rVV10 predicts that Mn2Fe3Tl4 [P-3m1] (at 12 GPa) has a D(E) averaged from about 0.2 eV below to about 0.2 eV above EF of 0.660 states/eV per atom, a degree of spin polarisation around EF of -36.97 % and a largest single-site spin moment (m_max) of 3.144 μ_B.

DFT (PBEsol) gives Cd4HgTe2Se3 [Cm] (remark: doubtful: it relaxed to a cell whose proportions differ from the given one's by over 8%) an elastic stiffness constant C44 of 12.23 GPa, a νH of 0.363, a polycrystalline P-wave velocity of 3.264 km s⁻¹, a transverse sound velocity vt of the polycrystalline aggregate of 1.514 km s⁻¹ and an elastic-constant Debye temperature TD of 162.1 K.